DFT results

trigonal CuAl2SiBS7 in P3_1 / DFT (r2SCAN) / ΔHf: -0.8 eV atom⁻¹
Pm-3m Ti3AlC(110) contact to R-3c Al2O3(0001) / r2SCAN+rVV10 with HSE06 band edges (remark: this method failed a lab check: a barrier's change between two metals on one substrate) / electron Schottky barrier: 3.00 eV / hole Schottky barrier: 5.20 eV
Fm-3m MgO(100) on F-43m ScAuSn(100) / r2SCAN+rVV10 / interfacial work of separation: 0.562 J m-2 / minimum distance across the interface d_min: 2.42 angstrom / interfacial dipole energy: -0.942 eV
a-PYO4/4H-SiC heterojunction / DFT (r2SCAN) (remark: a learned potential made the glass) / dielectric film density: 3.63 g/cc / optical dielectric constant of the insulator: 2.81